Relaxed structures from a DFT study of Ti on S's site in free-standing monolayer 1T-HfS2

They can include metastable forms and reference structures, such as a clean host or a free molecule. Learned potentials proposed many of the starting structures, and made any amorphous part.

A slab (Hf36S71Ti, charge -1, net moment 3 μB), relaxed in r2SCAN+rVV10:
108
Lattice="21.7999 0 0 -10.8999 18.8793 0 0 0 19" pbc="T T F"
S 19.879 0.99 7.651
S 1.89 1.101 7.906
S 0.081 4.234 7.906
S 18.058 4.226 7.919
S 10.871 16.673 7.919
S 16.286 1.056 8.012
S 7.24 16.725 8.012
S 5.478 1.08 8.116
S 12.694 1.061 8.148
S 3.672 4.219 8.086
S 14.498 4.199 8.125
S 16.322 7.345 8.111
S -1.822 7.352 8.059
S 1.857 7.352 8.117
S -3.648 10.487 8.134
S 0.007 10.489 8.134
S -5.46 13.625 8.134
S 5.448 13.611 8.149
S 9.068 13.604 8.125
S 12.704 13.611 8.111
S -7.261 16.773 8.059
S -3.63 16.789 8.133
S 3.616 16.773 8.111
S 9.084 1.067 8.179
S 7.268 4.21 8.202
S 10.888 4.202 8.196
S 5.463 7.338 8.202
S 9.077 7.34 8.221
S 12.698 7.338 8.188
S 3.648 10.482 8.18
S 7.266 10.476 8.196
S 10.886 10.476 8.188
S 14.516 10.479 8.155
S -1.821 13.634 8.151
S 1.819 13.629 8.16
S -0.005 16.788 8.16
Hf 21.772 0.032 9.06
Hf 19.997 3.108 9.061
Hf 18.199 0.02 9.315
Hf 1.852 3.168 9.379
Hf 16.369 3.135 9.466
Hf -0.017 6.285 9.465
Hf 18.173 6.255 9.482
Hf 5.459 15.756 9.536
Hf 9.082 15.757 9.467
Hf 12.687 15.759 9.483
Hf -7.283 18.871 9.464
Hf 3.657 18.876 9.535
Hf 10.909 0.001 9.605
Hf 5.458 3.14 9.605
Hf 9.091 3.146 9.637
Hf 12.732 3.142 9.611
Hf 3.63 6.306 9.605
Hf 10.908 6.294 9.65
Hf 14.545 6.281 9.588
Hf -1.83 9.428 9.551
Hf 1.809 9.438 9.583
Hf 5.452 9.448 9.638
Hf 9.087 9.448 9.65
Hf 12.717 9.441 9.618
Hf 16.344 9.422 9.582
Hf -3.648 12.579 9.581
Hf -0.005 12.582 9.589
Hf 3.637 12.595 9.606
Hf 7.269 12.603 9.611
Hf 10.895 12.604 9.589
Hf 14.514 12.591 9.582
Hf -5.468 15.728 9.551
Hf -1.824 15.732 9.589
Hf 1.818 15.735 9.588
Hf -3.639 18.875 9.582
Hf 7.269 6.295 9.662
S 18.312 2.11 10.817
S -1.778 5.048 10.794
S -9.235 17.964 10.793
S 9.167 17.953 10.816
S 3.512 2.085 10.925
S 1.744 5.147 10.925
S 5.549 17.889 10.917
S 14.607 2.092 10.984
S 16.406 5.206 10.956
S -3.615 8.328 10.976
S -0.021 8.325 10.966
S 14.552 8.379 11.038
S -5.457 11.534 11.017
S -1.827 11.512 11.008
S 1.807 11.526 11.032
S 12.715 11.561 11.038
S -7.313 14.733 10.977
S -3.661 14.689 11.008
S -0.004 14.683 11.03
S 3.654 14.709 11.013
S 7.297 14.753 10.984
S 10.894 14.753 10.957
S -5.518 17.847 10.966
S -1.833 17.829 11.031
S 1.848 17.838 11.012
S 7.232 2.083 11.057
S 10.912 2.088 11.059
S 5.414 5.224 11.06
S 9.083 5.234 11.089
S 12.748 5.233 11.06
S 3.602 8.37 11.058
S 7.257 8.397 11.09
S 10.91 8.398 11.086
S 5.447 11.554 11.06
S 9.088 11.572 11.061
Ti 20.613 1.414 11.349

A slab (Hf36S71Ti, charge -2), relaxed in r2SCAN+rVV10:
108
Lattice="21.7999 0 0 -10.8999 18.8793 0 0 0 19" pbc="T T F"
S 19.868 0.982 7.628
S 1.886 1.074 7.915
S 0.057 4.242 7.915
S 18.085 4.219 7.909
S 10.879 16.699 7.909
S 16.289 1.024 8.01
S 7.215 16.741 8.011
S 5.479 1.069 8.114
S 3.666 4.214 8.05
S 14.51 4.187 8.092
S 12.704 7.337 8.147
S 16.341 7.345 8.098
S -1.825 7.353 8.059
S 1.848 7.357 8.114
S -3.638 10.489 8.144
S 10.889 10.48 8.147
S 14.527 10.485 8.141
S -5.451 13.63 8.144
S 9.065 13.619 8.092
S 12.714 13.625 8.097
S -7.261 16.769 8.058
S 3.615 16.771 8.147
S 9.089 1.048 8.174
S 12.705 1.042 8.155
S 7.264 4.2 8.171
S 10.89 4.192 8.166
S 5.453 7.337 8.17
S 9.077 7.338 8.18
S -0.001 10.493 8.155
S 3.636 10.494 8.174
S 7.259 10.482 8.166
S -1.817 13.635 8.178
S 1.813 13.635 8.185
S 5.438 13.629 8.154
S -3.629 16.779 8.154
S -0.002 16.778 8.185
Hf 21.679 0.081 9.144
Hf 19.993 3 9.143
Hf 1.819 3.148 9.334
Hf 18.251 0.049 9.392
Hf 16.447 3.091 9.451
Hf -0.039 6.236 9.455
Hf 14.569 6.248 9.541
Hf 18.183 6.194 9.477
Hf 10.878 12.64 9.541
Hf 9.086 15.847 9.453
Hf 12.64 15.796 9.476
Hf -7.337 18.874 9.454
Hf 10.921 0.003 9.619
Hf 14.602 0.016 9.557
Hf 5.44 3.13 9.575
Hf 9.105 3.143 9.607
Hf 12.78 3.132 9.579
Hf 3.615 6.293 9.575
Hf 7.265 6.292 9.613
Hf 10.919 6.289 9.599
Hf -1.83 9.403 9.57
Hf 1.804 9.423 9.584
Hf 12.718 9.441 9.581
Hf 16.346 9.405 9.574
Hf 5.459 9.461 9.607
Hf 9.089 9.458 9.599
Hf -3.652 12.576 9.598
Hf -0.001 12.581 9.616
Hf 3.647 12.603 9.619
Hf 7.286 12.649 9.579
Hf 14.501 12.6 9.574
Hf -5.488 15.74 9.57
Hf -1.821 15.735 9.616
Hf 1.842 15.747 9.625
Hf 5.5 15.784 9.558
Hf -3.655 18.876 9.584
S -1.777 5.059 10.819
S -9.223 17.956 10.82
S 3.507 2.104 10.912
S 18.283 2.14 10.866
S 1.759 5.131 10.912
S 16.392 5.204 10.949
S 10.886 14.74 10.95
S 9.178 17.912 10.867
S 7.23 2.095 11.031
S 10.911 2.103 11.042
S 14.595 2.102 10.991
S 5.418 5.226 11.022
S 9.086 5.241 11.048
S 12.749 5.236 11.017
S -3.628 8.316 10.969
S -0.016 8.317 10.97
S 3.613 8.36 11.031
S 7.265 8.395 11.048
S 10.905 8.394 11.038
S 14.54 8.368 11.004
S -5.469 11.526 11.011
S -1.831 11.505 11.024
S 1.813 11.518 11.041
S 5.46 11.544 11.042
S 9.092 11.57 11.017
S 12.701 11.555 11.004
S -7.329 14.726 10.969
S -3.668 14.687 11.024
S 3.661 14.703 11.037
S 7.301 14.735 10.991
S -1.835 17.837 11.041
S 1.848 17.845 11.037
S -5.522 17.853 10.97
S 5.552 17.889 10.962
S -0.008 14.68 11.053
Ti 20.418 1.301 11.372

A slab (Hf36S71Ti, charge -2, net moment 2 μB), relaxed in r2SCAN+rVV10:
108
Lattice="21.7999 0 0 -10.8999 18.8793 0 0 0 19" pbc="T T F"
S 19.882 0.992 7.653
S 1.885 1.099 7.909
S 0.077 4.232 7.91
S 18.059 4.229 7.929
S 10.873 16.671 7.928
S 16.284 1.052 8.011
S 7.236 16.723 8.012
S 5.478 1.079 8.122
S 3.67 4.218 8.094
S 14.498 4.198 8.121
S 16.325 7.346 8.119
S -1.824 7.352 8.063
S 1.856 7.353 8.125
S -3.647 10.486 8.142
S 0.005 10.489 8.144
S -5.459 13.624 8.141
S 9.066 13.604 8.122
S 12.707 13.612 8.118
S -7.262 16.771 8.061
S -3.63 16.786 8.141
S 3.616 16.772 8.121
S 9.085 1.065 8.181
S 12.696 1.06 8.155
S 7.267 4.208 8.203
S 10.888 4.203 8.201
S 5.461 7.337 8.204
S 9.078 7.339 8.226
S 12.698 7.337 8.19
S 3.647 10.482 8.184
S 7.266 10.475 8.202
S 10.886 10.475 8.191
S 14.515 10.478 8.163
S -1.821 13.633 8.162
S 1.817 13.628 8.166
S 5.448 13.611 8.156
S -0.005 16.786 8.164
Hf 21.761 0.029 9.07
Hf 19.989 3.098 9.073
Hf 18.199 0.019 9.329
Hf 1.848 3.165 9.386
Hf 14.564 -0.001 9.542
Hf 16.374 3.129 9.474
Hf 18.172 6.248 9.495
Hf -0.023 6.278 9.473
Hf 5.464 15.76 9.543
Hf 9.079 15.762 9.474
Hf 12.681 15.76 9.494
Hf -7.29 18.868 9.47
Hf 10.912 0 9.613
Hf 5.457 3.137 9.609
Hf 9.094 3.143 9.642
Hf 12.738 3.14 9.614
Hf 3.627 6.304 9.611
Hf 14.549 6.274 9.592
Hf -1.831 9.421 9.563
Hf 1.807 9.435 9.591
Hf 12.717 9.44 9.625
Hf 16.344 9.418 9.592
Hf 5.451 9.45 9.644
Hf -3.649 12.578 9.592
Hf -0.004 12.581 9.601
Hf 3.638 12.597 9.615
Hf 7.271 12.607 9.616
Hf 10.891 12.609 9.592
Hf 14.511 12.591 9.591
Hf -5.473 15.731 9.56
Hf -1.823 15.732 9.6
Hf 1.821 15.736 9.599
Hf -3.642 18.874 9.587
Hf 7.267 6.293 9.667
Hf 10.909 6.291 9.655
Hf 9.086 9.448 9.655
S 18.309 2.109 10.832
S -1.779 5.047 10.804
S 9.166 17.95 10.832
S -9.235 17.962 10.802
S 3.51 2.083 10.935
S 1.742 5.145 10.937
S 5.546 17.886 10.93
S 14.602 2.09 10.993
S 16.402 5.202 10.972
S -3.621 8.326 10.989
S -0.021 8.322 10.981
S 14.549 8.375 11.048
S -5.46 11.532 11.027
S -1.829 11.511 11.023
S 1.806 11.524 11.041
S 12.71 11.559 11.048
S -7.316 14.728 10.987
S -3.663 14.689 11.021
S -0.007 14.681 11.042
S 3.654 14.708 11.027
S 7.294 14.748 10.993
S 10.89 14.75 10.971
S -5.52 17.847 10.978
S -1.834 17.829 11.039
S 1.847 17.837 11.027
S 7.231 2.081 11.063
S 10.911 2.087 11.069
S 5.413 5.222 11.065
S 9.082 5.232 11.098
S 12.747 5.231 11.066
S 3.601 8.368 11.066
S 7.256 8.395 11.099
S 10.908 8.395 11.093
S 5.446 11.552 11.071
S 9.087 11.571 11.067
Ti 20.597 1.406 11.347

A slab (Hf36S71Ti), relaxed in r2SCAN+rVV10:
108
Lattice="21.7999 0 0 -10.8999 18.8793 0 0 0 19" pbc="T T F"
S -0.14 4.276 7.566
S 7.42 4.301 7.551
S -7.281 16.595 7.551
S 5.4 1.077 7.657
S 9.11 1.066 7.701
S 19.956 1.075 7.726
S 10.932 4.212 7.748
S 5.438 7.348 7.726
S 1.78 7.352 7.728
S -3.635 16.748 7.702
S 0.01 16.775 7.743
S 10.888 16.787 7.726
S 12.734 1.06 7.769
S 16.351 1.066 7.786
S 1.857 1.154 7.773
S 3.562 4.108 7.774
S 14.542 4.203 7.777
S 18.131 4.203 7.752
S 12.725 7.348 7.781
S 16.344 7.345 7.77
S -1.841 7.369 7.752
S 9.102 7.363 7.752
S -3.635 10.477 7.779
S -0.015 10.478 7.788
S 3.608 10.49 7.761
S 7.262 10.492 7.763
S 10.905 10.485 7.768
S 14.532 10.479 7.782
S -5.449 13.598 7.751
S -1.819 13.614 7.771
S 1.808 13.631 7.78
S 5.432 13.645 7.771
S 9.077 13.637 7.764
S 12.708 13.608 7.754
S 3.633 16.79 7.779
S 7.252 16.801 7.76
Hf 5.685 3.311 8.799
Hf -7.292 18.592 8.798
Hf 1.482 3.339 9.039
Hf 7.267 -0.001 9.068
Hf -0.016 0.071 9.126
Hf 3.564 6.272 9.126
Hf 14.558 0.008 9.222
Hf 18.201 0.046 9.197
Hf -1.815 3.215 9.237
Hf 9.182 3.153 9.173
Hf 12.771 3.159 9.213
Hf 16.394 3.172 9.228
Hf -3.592 6.269 9.194
Hf -0.059 6.257 9.236
Hf 10.927 6.309 9.214
Hf 14.576 6.293 9.223
Hf 7.279 6.385 9.176
Hf -5.429 9.402 9.223
Hf -1.817 9.389 9.23
Hf 1.793 9.387 9.2
Hf 5.404 9.435 9.166
Hf 12.734 9.429 9.222
Hf 9.083 9.465 9.194
Hf -3.617 12.533 9.216
Hf 0.005 12.56 9.224
Hf 3.624 12.574 9.217
Hf 7.246 12.598 9.186
Hf 10.877 12.573 9.194
Hf 14.532 12.554 9.217
Hf -5.406 15.644 9.175
Hf -1.798 15.722 9.164
Hf 1.831 15.724 9.211
Hf 5.455 15.747 9.217
Hf 12.642 15.676 9.178
Hf 9.065 15.775 9.167
Hf 0.019 18.868 9.161
S 7.165 2.152 10.448
S -5.548 17.892 10.448
S 5.471 5.133 10.482
S -8.977 17.868 10.483
S 10.88 2.09 10.625
S 9.067 5.237 10.595
S 3.639 8.359 10.62
S 7.249 8.39 10.631
S 10.886 8.398 10.648
S 1.815 11.52 10.649
S 5.447 11.527 10.632
S 9.071 11.544 10.642
S 12.702 11.544 10.649
S -7.269 14.702 10.597
S -3.636 14.705 10.627
S -0.017 14.699 10.634
S 7.274 14.691 10.632
S 10.891 14.699 10.632
S 1.794 17.838 10.633
S 5.464 17.84 10.648
S 9.112 17.841 10.619
S -1.87 17.862 10.566
S 0.01 2.027 10.666
S 14.53 2.1 10.662
S 18.184 2.11 10.681
S 12.71 5.243 10.652
S 16.338 5.248 10.674
S -1.913 5.299 10.741
S 1.882 5.27 10.667
S -3.643 8.398 10.675
S -0.002 8.368 10.682
S 14.532 8.391 10.667
S -5.453 11.542 10.654
S -1.82 11.538 10.664
S 3.629 14.686 10.651
Ti -0.013 4.201 11.449

A slab (Hf36S71Ti), relaxed in HSE06:
108
Lattice="21.8967 0 0 -10.9484 18.9631 0 0 0 19" pbc="T T F"
S -7.315 16.67 7.547
S -0.14 4.294 7.587
S 7.453 4.322 7.565
S 5.417 1.091 7.692
S 9.142 1.074 7.72
S 20.047 1.082 7.741
S 10.975 4.225 7.749
S 1.788 7.38 7.742
S 5.449 7.369 7.741
S 9.134 7.389 7.739
S 7.284 10.537 7.74
S 10.948 10.532 7.729
S 14.599 10.526 7.747
S -5.47 13.666 7.73
S 9.112 13.705 7.736
S 12.763 13.676 7.725
S -3.654 16.835 7.709
S 0.004 16.857 7.746
S 10.937 16.881 7.731
S 12.783 1.064 7.774
S 16.422 1.07 7.79
S 1.869 1.168 7.806
S 3.575 4.118 7.814
S 14.605 4.213 7.771
S 18.214 4.214 7.755
S -1.842 7.399 7.751
S 12.778 7.373 7.756
S 16.426 7.369 7.756
S -3.646 10.526 7.758
S -0.013 10.525 7.782
S 3.616 10.535 7.755
S -1.827 13.684 7.76
S 1.812 13.697 7.77
S 5.449 13.71 7.754
S 3.642 16.87 7.775
S 7.28 16.886 7.754
Hf 5.717 3.337 8.82
Hf -7.329 18.665 8.806
Hf 7.293 0.003 9.088
Hf -0.018 0.097 9.143
Hf 1.476 3.361 9.082
Hf 9.103 15.85 9.147
Hf 14.618 0.01 9.22
Hf 18.279 0.051 9.202
Hf 9.224 3.171 9.186
Hf 12.827 3.175 9.21
Hf 16.468 3.187 9.224
Hf -3.583 6.282 9.187
Hf 3.554 6.288 9.15
Hf 10.976 6.34 9.197
Hf 14.646 6.321 9.198
Hf 7.308 6.421 9.177
Hf -5.45 9.44 9.19
Hf -1.826 9.429 9.214
Hf 1.795 9.429 9.2
Hf 5.422 9.475 9.152
Hf 9.122 9.51 9.158
Hf 12.789 9.472 9.178
Hf -3.635 12.588 9.192
Hf 0 12.62 9.209
Hf 3.635 12.632 9.199
Hf 10.923 12.629 9.151
Hf 14.596 12.608 9.18
Hf 7.275 12.656 9.156
Hf -5.431 15.709 9.165
Hf 12.692 15.743 9.162
Hf -1.81 15.795 9.16
Hf 1.834 15.797 9.204
Hf 5.476 15.819 9.202
Hf 0.013 18.954 9.17
Hf -1.812 3.237 9.261
Hf -0.062 6.272 9.26
S 7.202 2.167 10.464
S 5.502 5.166 10.496
S -9.019 17.933 10.482
S -5.578 17.958 10.452
S 10.933 2.103 10.629
S 9.112 5.272 10.59
S 12.768 5.277 10.632
S -3.666 8.44 10.649
S 3.653 8.406 10.617
S 7.287 8.443 10.612
S 10.937 8.446 10.61
S 14.592 8.434 10.627
S -5.484 11.592 10.617
S -1.835 11.593 10.641
S 1.821 11.579 10.632
S 5.473 11.583 10.605
S 9.114 11.597 10.6
S 12.756 11.594 10.602
S -7.306 14.757 10.572
S -3.657 14.763 10.612
S -0.021 14.764 10.623
S 3.645 14.751 10.632
S 7.306 14.753 10.604
S 10.934 14.753 10.602
S -1.879 17.937 10.572
S 1.801 17.916 10.629
S 5.483 17.915 10.638
S 9.148 17.914 10.613
S -0.005 2.042 10.69
S 14.591 2.112 10.654
S 18.253 2.118 10.685
S -1.923 5.324 10.75
S 1.873 5.302 10.693
S 16.406 5.278 10.656
S -0.011 8.419 10.68
Ti -0.024 4.223 11.453

A slab (Hf36S71Ti, charge +2, net moment 2 μB), relaxed in HSE06:
108
Lattice="21.8967 0 0 -10.9484 18.9631 0 0 0 19" pbc="T T F"
S 20.007 1.016 7.599
S 1.875 1.104 7.744
S 0.069 4.233 7.744
S 18.124 4.261 7.791
S 10.928 16.725 7.79
S 16.358 1.09 7.864
S 3.772 4.285 7.881
S -1.842 7.383 7.916
S -7.3 16.837 7.917
S 7.298 16.782 7.864
S 5.514 1.094 7.954
S 9.131 1.086 8.028
S 12.748 1.085 8.009
S 14.538 4.249 8.002
S 1.88 7.389 7.954
S 16.385 7.381 8.01
S -3.672 10.531 8
S 0.006 10.536 7.98
S 3.681 10.525 8.028
S 9.124 13.626 8.002
S -5.489 13.679 8
S -1.831 13.692 7.997
S 1.83 13.685 7.998
S 5.489 13.659 8.009
S 12.76 13.659 8.011
S 3.636 16.848 7.958
S -3.646 16.861 7.98
S -0.006 16.866 7.998
S 7.326 4.244 8.064
S 10.943 4.239 8.087
S 5.513 7.383 8.064
S 9.134 7.38 8.122
S 12.754 7.379 8.097
S 7.318 10.518 8.086
S 10.943 10.517 8.097
S 14.574 10.521 8.057
Hf 20.049 3.191 8.894
Hf 10.962 18.927 8.894
Hf 1.979 3.249 9.092
Hf 7.248 18.934 9.099
Hf 16.36 3.201 9.306
Hf 0.006 6.339 9.288
Hf 9.127 15.728 9.306
Hf -7.28 18.959 9.288
Hf -3.654 6.331 9.362
Hf -1.826 9.485 9.39
Hf 1.821 9.492 9.41
Hf -3.65 12.642 9.434
Hf -0.006 12.642 9.425
Hf 3.64 12.638 9.442
Hf -9.117 15.794 9.362
Hf -5.472 15.8 9.39
Hf -1.828 15.797 9.425
Hf 1.813 15.796 9.411
Hf 5.452 15.784 9.38
Hf -3.642 18.954 9.41
Hf -0.008 18.957 9.442
Hf 3.622 18.953 9.38
Hf 5.532 3.158 9.453
Hf 9.139 3.165 9.505
Hf 12.755 3.158 9.498
Hf 7.313 6.329 9.544
Hf 14.587 6.343 9.498
Hf 3.676 6.373 9.453
Hf -5.473 9.486 9.459
Hf 5.485 9.492 9.504
Hf 12.774 9.482 9.533
Hf -7.295 12.64 9.459
Hf 7.288 12.628 9.498
Hf 10.962 12.621 9.498
Hf 10.949 6.326 9.56
Hf 9.128 9.479 9.56
S 18.394 2.091 10.626
S -1.771 5.074 10.616
S 9.183 18.045 10.626
S -9.265 18.053 10.616
S 3.519 2.122 10.709
S 1.772 5.147 10.709
S 5.565 17.962 10.718
S 14.671 2.096 10.824
S 16.485 5.211 10.82
S -3.617 8.373 10.836
S -0.009 8.357 10.796
S -1.824 11.564 10.849
S -7.33 14.805 10.836
S -3.671 14.762 10.849
S 3.665 14.773 10.847
S 7.326 14.817 10.824
S 10.931 14.831 10.821
S -5.54 17.938 10.796
S 1.853 17.911 10.847
S 7.268 2.082 10.895
S 10.956 2.083 10.919
S 5.433 5.244 10.901
S 12.805 5.25 10.946
S 3.613 8.414 10.895
S 14.63 8.423 10.934
S -5.466 11.593 10.885
S 1.814 11.576 10.862
S 5.457 11.607 10.919
S 9.125 11.625 10.946
S 12.785 11.619 10.934
S 0.001 14.75 10.855
S -1.841 17.906 10.862
S 9.119 5.249 10.97
S 7.281 8.434 10.97
S 10.961 8.435 10.985
Ti 20.596 1.356 11.401

A slab (Hf36S71Ti, charge +1, net moment 3 μB), relaxed in HSE06:
108
Lattice="21.8967 0 0 -10.9484 18.9631 0 0 0 19" pbc="T T F"
S 19.982 1.001 7.667
S 1.905 1.101 7.853
S 0.081 4.259 7.853
S 18.121 4.264 7.892
S 10.929 16.721 7.894
S 16.364 1.072 7.999
S -1.838 7.392 8.023
S -7.29 16.835 8.024
S 7.286 16.796 8
S 5.509 1.089 8.084
S 12.751 1.073 8.135
S 3.693 4.239 8.069
S 14.555 4.227 8.118
S 1.873 7.388 8.085
S 16.382 7.383 8.101
S -3.669 10.534 8.106
S 0.01 10.538 8.106
S 14.573 10.521 8.148
S -5.485 13.679 8.107
S -1.826 13.694 8.12
S 1.832 13.689 8.132
S 5.481 13.666 8.137
S 9.114 13.652 8.12
S 12.76 13.656 8.103
S 3.637 16.849 8.096
S -3.642 16.863 8.106
S -0.002 16.865 8.131
S 9.127 1.077 8.155
S 7.302 4.23 8.187
S 10.936 4.226 8.195
S 5.489 7.37 8.188
S 9.117 7.371 8.221
S 12.747 7.371 8.186
S 3.672 10.527 8.157
S 7.303 10.519 8.197
S 10.932 10.515 8.187
Hf 0.004 0.002 8.997
Hf -1.822 3.162 8.997
Hf 18.244 -0.001 9.28
Hf 1.854 3.177 9.327
Hf 16.417 3.175 9.439
Hf -0.009 6.328 9.412
Hf 9.134 15.791 9.441
Hf -7.297 18.951 9.412
Hf 18.249 6.31 9.452
Hf -1.831 9.481 9.507
Hf 1.819 9.483 9.547
Hf -3.655 12.639 9.545
Hf -5.477 15.797 9.507
Hf 5.47 15.802 9.515
Hf 12.765 15.81 9.453
Hf -3.651 18.958 9.546
Hf 3.647 18.96 9.514
Hf 5.481 3.152 9.577
Hf 9.125 3.16 9.621
Hf 12.771 3.157 9.604
Hf 3.646 6.331 9.577
Hf 10.945 6.32 9.649
Hf 14.595 6.325 9.58
Hf 5.474 9.483 9.623
Hf 12.77 9.48 9.616
Hf 16.418 9.476 9.557
Hf -0.004 12.641 9.552
Hf 3.646 12.641 9.578
Hf 7.295 12.643 9.607
Hf 10.951 12.637 9.582
Hf 14.591 12.641 9.557
Hf -1.828 15.799 9.551
Hf 1.821 15.801 9.552
Hf -0.002 18.961 9.576
Hf 7.295 6.319 9.65
Hf 9.121 9.48 9.65
S 18.419 2.11 10.749
S -1.789 5.083 10.725
S -9.265 18.033 10.726
S 9.212 18.058 10.75
S 3.515 2.086 10.873
S 14.672 2.103 10.949
S 1.739 5.161 10.873
S 16.482 5.226 10.926
S -3.628 8.371 10.934
S -0.022 8.361 10.92
S -7.337 14.796 10.935
S 10.942 14.822 10.928
S -5.542 17.924 10.92
S 5.566 17.964 10.867
S 7.26 2.084 11.017
S 10.955 2.092 11.035
S 5.427 5.24 11.029
S 12.803 5.256 11.043
S 3.61 8.405 11.018
S 14.621 8.418 11.02
S -5.475 11.588 10.985
S -1.832 11.564 10.967
S 1.811 11.576 10.993
S 5.464 11.602 11.037
S 9.129 11.619 11.045
S 12.777 11.612 11.021
S -0.003 14.748 10.985
S -3.674 14.756 10.967
S 3.668 14.772 10.981
S 7.333 14.816 10.951
S -1.842 17.904 10.991
S 1.854 17.915 10.98
S 9.117 5.252 11.075
S 7.282 8.429 11.076
S 10.957 8.433 11.072
Ti 20.776 1.459 11.333

A slab (Hf36S71Ti, charge +1, net moment 1 μB), relaxed in HSE06:
108
Lattice="21.8967 0 0 -10.9484 18.9631 0 0 0 19" pbc="T T F"
S 0.006 4.291 7.618
S 1.807 0.992 7.77
S 20.094 0.993 7.76
S 3.752 4.296 7.816
S 18.135 4.301 7.811
S 5.491 1.067 7.931
S 16.404 1.067 7.93
S -1.882 7.422 7.883
S 1.88 7.412 7.872
S 10.95 16.724 7.898
S 9.129 1.073 8.019
S 12.765 1.074 8.016
S 7.32 4.237 8.022
S 14.574 4.238 8.02
S 5.524 7.406 8.009
S 16.373 7.406 8.001
S -3.683 10.542 8.022
S 3.681 10.54 8.022
S 0 10.551 7.983
S -5.492 13.677 8.037
S -1.834 13.698 8.014
S 1.833 13.698 8.014
S 5.492 13.677 8.033
S -7.31 16.806 7.973
S 7.312 16.805 7.967
S -3.65 16.855 8.001
S -0.001 16.865 8.019
S 3.649 16.854 7.997
S 10.948 4.239 8.065
S 9.133 7.385 8.09
S 12.762 7.388 8.092
S 7.319 10.528 8.084
S 10.949 10.526 8.114
S 14.577 10.529 8.085
S 9.134 13.665 8.063
S 12.764 13.666 8.063
Hf 1.855 3.176 8.93
Hf 20.037 3.186 8.913
Hf -0.002 6.378 9.141
Hf 10.951 18.792 9.118
Hf 18.202 6.35 9.329
Hf 3.696 6.35 9.329
Hf -7.284 18.96 9.313
Hf 7.289 18.961 9.301
Hf 7.295 0.004 9.415
Hf 14.599 0.003 9.41
Hf 5.471 3.166 9.388
Hf 16.419 3.168 9.383
Hf -1.827 9.499 9.404
Hf 1.825 9.497 9.402
Hf -0.002 12.648 9.436
Hf -5.462 15.801 9.426
Hf -1.823 15.804 9.449
Hf 1.821 15.805 9.446
Hf 5.462 15.803 9.422
Hf 10.947 0.002 9.455
Hf 9.12 3.161 9.473
Hf 12.771 3.162 9.472
Hf 7.311 6.319 9.496
Hf 10.949 6.322 9.53
Hf 14.586 6.324 9.495
Hf -5.47 9.486 9.499
Hf 5.472 9.49 9.499
Hf 9.125 9.479 9.549
Hf 12.774 9.48 9.549
Hf -7.284 12.622 9.506
Hf -3.644 12.645 9.461
Hf 3.642 12.647 9.457
Hf 7.289 12.624 9.503
Hf 10.95 12.628 9.537
Hf -9.087 15.754 9.463
Hf 9.09 15.755 9.46
S 3.463 2.155 10.647
S 18.439 2.158 10.633
S -1.742 5.15 10.667
S 1.74 5.155 10.665
S -9.202 18.014 10.733
S 9.198 18.015 10.727
S 16.498 5.249 10.84
S 5.396 5.251 10.848
S 0 8.333 10.753
S -3.609 8.381 10.844
S 3.611 8.38 10.844
S -5.529 17.952 10.821
S 5.533 17.955 10.813
S 7.241 2.113 10.857
S 10.949 2.103 10.899
S 14.659 2.113 10.853
S 9.103 5.251 10.936
S 12.794 5.252 10.938
S 7.272 8.412 10.944
S 14.625 8.412 10.946
S -5.455 11.593 10.932
S -1.812 11.567 10.873
S 1.815 11.564 10.873
S 5.454 11.595 10.926
S -7.293 14.785 10.906
S -3.656 14.766 10.881
S 0.002 14.752 10.877
S 3.657 14.766 10.876
S 7.293 14.786 10.902
S 10.948 14.791 10.905
S -1.846 17.923 10.873
S 1.848 17.923 10.869
S 10.948 8.419 10.977
S 9.111 11.601 10.967
S 12.785 11.6 10.966
Ti -0.002 3.608 11.382
